C6H26N4O10S2 in P-1 by r²SCAN+rVV10 shifted to the HSE06 gap -> n(0) 1.55, electronic dielectric constant 2.39, index of refraction at 589 nm 1.56, optical anisotropy Δn in the long-wavelength limit 0.014, birefringence at a wavelength of 589 nm 0.014, constringence 84
Sr3FeN3 in Cmcm by r²SCAN shifted to the HSE06 gap -> n(0) 2.61, electronic dielectric constant 6.83, index of refraction at 589 nm 2.36, optical anisotropy Δn in the long-wavelength limit 0.629, birefringence at a wavelength of 589 nm 0.212, optical absorption edge at 1 μm⁻¹ (direct transitions only) 1.39 eV
Ca2Ag3RuO6 in C2/m by r²SCAN shifted to the HSE06 gap -> n(0) 2.43, electronic dielectric constant 5.90, index of refraction at 589 nm 2.78, optical anisotropy Δn in the long-wavelength limit 0.142, birefringence at a wavelength of 589 nm 0.295, optical absorption edge at 1 μm⁻¹ (direct transitions only) 2.02 eV
NbN2F5 in Imm2 by r²SCAN+rVV10 shifted to the HSE06 gap -> n(0) 1.52, electronic dielectric constant 2.30, index of refraction at 589 nm 1.53, optical anisotropy Δn in the long-wavelength limit 0.165, birefringence at a wavelength of 589 nm 0.174, constringence 54
CsBa2Ni2H11 in I4/mmm by r²SCAN shifted to the HSE06 gap -> n(0) 2.62, electronic dielectric constant 6.88, index of refraction at 589 nm 2.50, optical anisotropy Δn in the long-wavelength limit 1.291, birefringence at a wavelength of 589 nm 0.683, optical absorption edge at 1 μm⁻¹ (direct transitions only) 1.11 eV
copper iodate (Cu(IO3)2) in P2_1/m by r²SCAN+rVV10 shifted to the HSE06 gap -> n(0) 2.03, electronic dielectric constant 4.13, index of refraction at 589 nm 2.08, optical anisotropy Δn in the long-wavelength limit 0.174, birefringence at a wavelength of 589 nm 0.188, constringence 29; vs measured: Cu(IO3)2 (α, P21): refractive index 1.88 (single crystal, at 589 nm, least principal value)
Cs3Y2USe6 in C2/m by r²SCAN+rVV10 shifted to the HSE06 gap -> n(0) 2.34, electronic dielectric constant 5.47, index of refraction at 589 nm 2.13, optical anisotropy Δn in the long-wavelength limit 0.174, birefringence at a wavelength of 589 nm 0.099, optical absorption edge at 1 μm⁻¹ (direct transitions only) 1.25 eV
C2H5BrN6PbS in P2_1/c by r²SCAN shifted to the HSE06 gap + SOC -> n(0) 2.00, electronic dielectric constant 4.01, index of refraction at 589 nm 2.08, optical anisotropy Δn in the long-wavelength limit 0.076, birefringence at a wavelength of 589 nm 0.088, constringence 17
NaTl(BF4)2 in P-3 by r²SCAN shifted to the HSE06 gap -> n(0) 1.43, electronic dielectric constant 2.04, index of refraction at 589 nm 1.44, optical anisotropy Δn in the long-wavelength limit 0.002, birefringence at a wavelength of 589 nm 0.002, constringence 58
LaCdAsO in P4/nmm by r²SCAN shifted to the HSE06 gap -> n(0) 3.05, electronic dielectric constant 9.28, index of refraction at 589 nm 3.60, optical anisotropy Δn in the long-wavelength limit 0.066, birefringence at a wavelength of 589 nm 0.258, optical absorption edge at 1 μm⁻¹ (direct transitions only) 1.90 eV
BiNpO4(OH)2 in P-1 by r²SCAN shifted to the HSE06 gap -> n(0) 2.22, electronic dielectric constant 4.92, index of refraction at 589 nm 2.35, optical anisotropy Δn in the long-wavelength limit 0.375, birefringence at a wavelength of 589 nm 0.460, optical absorption edge at 1 μm⁻¹ (direct transitions only) 3.02 eV
samarium(III) arsenate (SmAsO4) in I4_1/amd by r²SCAN shifted to the HSE06 gap -> n(0) 1.79, electronic dielectric constant 3.21, index of refraction at 589 nm 1.81, optical anisotropy Δn in the long-wavelength limit 0.084, birefringence at a wavelength of 589 nm 0.087, constringence 56
K9Y3Si12O32F2 in P-1 by r²SCAN shifted to the HSE06 gap -> n(0) 1.55, electronic dielectric constant 2.40, index of refraction at 589 nm 1.56, optical anisotropy Δn in the long-wavelength limit 0.011, birefringence at a wavelength of 589 nm 0.011, constringence 72
Li2TiSe3 in C2/m by r²SCAN shifted to the HSE06 gap -> n(0) 3.26, electronic dielectric constant 10.6, index of refraction at 589 nm 2.86, optical anisotropy Δn in the long-wavelength limit 0.454, birefringence at a wavelength of 589 nm 0.769, optical absorption edge at 1 μm⁻¹ (direct transitions only) 1.45 eV
RaPb3Br8 in Pm-3m by r²SCAN+rVV10 shifted to the HSE06 gap -> n(0) 2.14, electronic dielectric constant 4.57, index of refraction at 589 nm 2.23, constringence 16, optical absorption edge at 1 μm⁻¹ (direct transitions only) 3.82 eV, computed absorption onset energy minus bandgap 0.25 eV
BiScCr2O6 in R3 by r²SCAN+U shifted to the HSE06 gap -> n(0) 2.33, electronic dielectric constant 5.43, index of refraction at 589 nm 2.42, optical anisotropy Δn in the long-wavelength limit 0.034, birefringence at a wavelength of 589 nm 0.032, constringence 21